CaB2O4 in I-4, no. 82 | r2SCAN | modulus of elasticity in shear 73 GPa | Young's modulus 191 GPa
InTl4Pd3Cs2 in R-3m, no. 166 | r2SCAN | D_calc 8.26 g/cm^3 | energy relative to competing phases 21 meV atom⁻¹ | cohesive energy of the solid 2.74 eV/atom | DOS at EF 0.43 per eV per atom
InNi2SbO6 in R3, no. 146 | r2SCAN | V/N 11.0 Å^3/atom
ZrNbP in P63mc, (10-10) surface | r2SCAN | surface energy σ 1.85 J/m^2
α-PbF2 in Pnma, no. 62 | HSE06 | net magnetization 0.00 μB per atom
Ti2MgO4 in I4_1/a, no. 88 | r2SCAN+U | E_form -3.13 eV/atom
BaCoTe2O6 in P2_1, no. 4 | r2SCAN+U | D_calc 5.48 g/cm^3
Al2SrTe4 in I422, no. 97 | HSE06 | calculated lowest direct bandgap 2.32 eV
WVRa2O6 in Fm-3m, no. 225 | r2SCAN+U | D_calc 9.29 g/cm^3 | energy relative to competing phases 30 meV atom⁻¹
BeCu2I4 in I-4, no. 82 | r2SCAN+rVV10 | net magnetization 0.00 μB per atom
AlOF in Pmmn, no. 59 | r2SCAN+rVV10 | D_calc 3.53 g/cm^3 | energy relative to competing phases 73 meV atom⁻¹ | cohesive energy of the solid 6.03 eV/atom
SrMg2N2 in P-3m1 | r2SCAN | D_calc 3.80 g/cm^3 | cohesive energy of the solid 3.83 eV/atom